Calculated properties

crystal	system	functional	remark	core-level P 2p3/2 binding-energy shift (relative to P bonded to 3 H in gaseous PH3) [eV]	initial-state part of the P 2p3/2 shift (relative to P bonded to 3 H in gaseous PH3) [eV]	final-state (screening) part of the P 2p3/2 shift (relative to P bonded to 3 H in gaseous PH3) [eV]
hydroxylated wurtzite ZnO(0001), with 5.6 bridging OH per nm²	P atom (bonded to 3 H, and to Zn of the surface) of intact adsorbed PH3, coverage 0.92 per nm²	r2SCAN ΔSCF on r2SCAN+rVV10 geometries	not checked against measurements; the slab has an unscreened polarization field; a bond of the surface opens	-1.82	0.13	-1.95